crystal; symmetry; case; theory; remark; result; observed
Li2CuRh3S6; R-3; -; PET-OMat-S (machine-learned potential); -; bulk elastic modulus 86 GPa; -
La₂B₃C; Imm2; -; DFT (PBEsol); without LO-TO splitting; highest-frequency Γ mode without LO–TO splitting 742 cm-1; -
orthorhombic SnWO₄; -; +1.5% biaxial strain in the (001) plane, other dimensions held; r2SCAN meta-GGA; -; "total energy per atom referenced to zero strain 3.780 meV per atom; mean biaxial stress (tension positive) 2.826 GPa"; -
Al₇Co; Fm3̄m; on the lattice of CoPd7; LDA (VWN); -; "electronic density of states near the Fermi level (within about 0.2 eV) 0.509 states/eV per atom; highest spin magnetic moment among all atomic sites 0.000 Bohr magnetons"; -
Ta2CuAl5; P4/mmm; on the lattice of Mo2CuAl5; DFT-LDA; -; electronic density of states near the Fermi level (within about 0.2 eV) 0.539 states/eV per atom; -
ZnCo₂ZrHf; Imm2; +0.75% uniaxial strain along [010]; DFT (PBEsol); -; "electronic density of states near the Fermi level (within about 0.2 eV) 0.890 states/eV per atom; total energy per atom referenced to zero strain 0.591 meV per atom; uniaxial normal stress (compression negative) 1.487 GPa"; -
Pb4Se2STe; Cm; -; DFT (PBEsol); -; lowest q = 0 optical phonon frequency ν_opt (minus sign if imaginary) 34.64 cm-1; -
TiSn₂S₂Se₄; P3̄m1; -; rVV10; without LO-TO splitting; highest-frequency Γ mode without LO–TO splitting 273 cm-1; -
RbSr2TlI6; R3; -; r2SCAN meta-GGA; -; electron effective mass 0.90 m_0; -
CdCs₂Te₂; Ibam; -; r2SCAN meta-GGA; -; "lowest q = 0 optical phonon frequency ν_opt (minus sign if imaginary) 37.82 cm-1; one-third of the trace of the high-frequency dielectric tensor 4.309; n_∞ (orientational average) 2.076"; -
wolframite WNiO₄; -; +2% biaxial strain in the (001) plane; r2SCAN meta-GGA; not the ground state; magnetization M 0.3 μB per atom; -
Ga₂BP₃; P3m1; -2.25% biaxial strain in the (0001) plane; r2SCAN meta-GGA; -; "a-axis lattice constant 3.565 Å; cell length c 9.108 Å; theoretical density 4.028 g/cm^3; mean nearest-neighbour distance 2.142 Å; shortest P–neighbor distance in the first coordination shell 1.962 Å; d_max from P to its first coordination shell 2.344 Å"; -
TaAu3; P-6m2; -; r2SCAN meta-GGA; -; "basal-plane ρλ 10.42 10⁻¹⁶ Ω m²; ρ_0λ along c 14.00 10⁻¹⁶ Ω m²"; -
rhombohedral BiAlO3; R3c; -; r2SCAN meta-GGA; -; static ε_r 47; static permittivity 94.2 (rhombohedral, ceramic, 298 K)
SnSrSe₂; Cm; -; r2SCAN meta-GGA; -; computed electronic band gap 0.7 eV; -
Al₃Ru₂In; P4/mmm; -; HSE06 hybrid DFT; -; "second-order elastic constant C33 131.3 GPa; second-order elastic constant C44 80.72 GPa; Poisson's ratio (Hill) 0.264; speed of sound (longitudinal, polycrystalline) 5.683 km/s; v_t (polycrystal) 3.220 km/s; Debye temperature from elastic constants 431.9 K"; -
PtV₃N; Pm3̄m; -; SevenNet-0 (machine-learned potential); without LO-TO splitting; highest-frequency Γ mode without LO–TO splitting 443 cm-1; -
In3AlPAs3; R3m; +1.5% uniaxial strain along [1-100]; DFT (PBEsol); -; mean atomic volume 26 Å3/atom; -
Zn₃BeTe₄; I4̄2m; -; r2SCAN+D3(BJ); doubtful: it includes the strain energy of another functional's geometry; formation energy -0.5 eV per atom; -
AlLuO₃; P2₁/m; -; HSE06 hybrid DFT; -; computed direct gap E_g,dir 5.509 eV; -
AuSr₂O₂Br; R3̄m; -; BEEF-vdW; -; bulk elastic modulus 44 GPa; -
FeGa₂Zr₆N₃; C2/m; -; HSE06 hybrid DFT; -; mean atomic volume 16 Å3/atom; -
ZnSiN₂; R3m; -0.5% biaxial strain in the (10-10) plane; r2SCAN+D3(BJ); -; "cell length c 15.42 Å; theoretical density 4.898 g/cm^3; mean nearest-neighbour distance 1.766 Å; shortest Si–neighbor distance in the first coordination shell 1.638 Å; d_max from Si to its first coordination shell 1.638 Å; lattice strain perpendicular to the (101̄0) planes 0.356 %"; -
SnPd₂Au₂Sb; R3m; -; PET-OMAD-S (machine-learned potential); without LO-TO splitting; highest-frequency Γ mode without LO–TO splitting 171 cm-1; -